{"formula": "Y2ScAlO6", "sg": "P-6m2", "case": "P = 9 GPa", "xc": "GGA-PBEsol", "εs": 16.8}
{"formula": "SrBiO2I", "sg": "Cmcm", "case": "+1% biaxial strain in the (010) plane", "xc": "r²SCAN+D4", "εs": 13.1}
{"formula": "4H-ZnS", "case": "under biaxial strain of +3.6% in the (0001) plane, other dimensions fixed", "xc": "GGA-PBE", "εs": 10.5, "experiment": "unstrained ZnS (phase not stated): static permittivity = 8 (polycrystal, Irtran 2, at 8.5-12 GHz)"}
{"formula": "zincblende CdTe", "sg": "F-43m", "case": "uniaxial [111] strain of +0.5%", "xc": "GGA-PBEsol", "remark": "doubtful", "εs": 12.5, "experiment": "unstrained CdTe (zincblende, F-43m): static permittivity = 10.2 (300 K)"}
{"formula": "antifluorite Na2Te", "case": "uniaxial [111] strain of +1.6%", "xc": "PW91", "εs": 7.9}
{"formula": "cubic Cs3AlF6", "case": "uniaxial [110] strain of -0.5%", "xc": "GGA-PBEsol", "εs": 12.2}
{"formula": "Sr2NI", "sg": "R-3m", "xc": "GGA-PBE", "εs": 16.5}
{"formula": "ordered W0.5Mo0.5SSe", "sg": "P-6m2", "case": "(0001) plane strained biaxially by +1%", "xc": "PBE+D3(BJ)", "remark": "doubtful", "εs": 13.6}
{"formula": "ordered Sc0.5In0.5N", "sg": "R-3m", "xc": "GGA-PBE", "εs": 48.6}
{"formula": "SrSnO3", "sg": "Pm-3m", "case": "P = 20 GPa", "xc": "GGA-PBEsol", "εs": 28.7, "experiment": "SrSnO3 (Pnma) at ambient pressure: static permittivity = 12 (ceramic)"}
{"formula": "Al2PAs", "sg": "R3m", "case": "+1.2% biaxial strain in the (0001) plane", "xc": "GGA-PBE", "εs": 11.1}
{"formula": "tetragonal PbTiO3", "sg": "P4mm", "case": "+2.4% [110] uniaxial strain, lateral dimensions fixed", "xc": "GGA-PBEsol", "εs": 96.4, "experiment": "unstrained PbTiO3 (P4mm): static permittivity = 200 (ceramic, approximate)"}
{"formula": "α-NaAlO2", "case": "+1% [1-100] uniaxial strain, lateral dimensions fixed", "xc": "GGA-PBE", "εs": 9.1}
{"formula": "vacancy-ordered double perovskite K2PtBr6", "sg": "Fm-3m", "xc": "GGA-PBE", "remark": "doubtful", "εs": 10.9}
{"formula": "YAlO3", "sg": "R-3c", "case": "uniaxial [0001] strain of +0.5%", "xc": "GGA-PBEsol", "εs": 88.2, "experiment": "unstrained YAlO3 (orthorhombic, Pnma): static permittivity = 16 (at 1 MHz)"}
{"formula": "wurtzite AlN", "sg": "P63mc", "case": "on the lattice of GaN", "xc": "r²SCAN", "εs": 9.1, "experiment": "unstrained AlN (wurtzite, P63mc): static permittivity = 8.5 (300 K)"}
{"formula": "rocksalt CaS", "case": "(001) plane strained biaxially by -1.5%", "xc": "GGA-PBE", "εs": 11.8, "experiment": "unstrained CaS (Fm-3m): static permittivity = 9.3"}
{"formula": "rutile TiO2", "sg": "P42/mnm", "xc": "GGA-PBEsol", "remark": "doubtful: two programs disagree under PBEsol", "εs": 659.6, "experiment": "static permittivity = 114 (rutile, pigment)"}
{"formula": "Mg2ZnO3", "sg": "P-3m1", "case": "(11-20) plane strained biaxially by +1%", "xc": "GGA-PBEsol", "εs": 14.9}
{"formula": "ordered Mg0.5Hg0.5F2", "sg": "Cmmm", "case": "under biaxial strain of +1.6% in the (100) plane, other dimensions fixed", "xc": "GGA-PBE", "εs": 8.5}
{"formula": "BeTeO4", "sg": "I-4", "case": "[100]–[001] shear strain: +5.4%", "xc": "r²SCAN", "εs": 5.2}
{"formula": "ordered Ga0.25Al0.75P0.5As0.5", "sg": "Pm", "case": "(001) plane strained biaxially by -1%", "xc": "GGA-PBE", "εs": 11.7}
{"formula": "Mg2SSe", "sg": "P-4m2", "case": "+3.6% biaxial strain in the (001) plane, other dimensions held", "xc": "GGA-PBE", "εs": 7.7}
{"formula": "Cd3ZnSe4", "sg": "P-43m", "xc": "GGA-PBE", "remark": "doubtful", "εs": 13.0}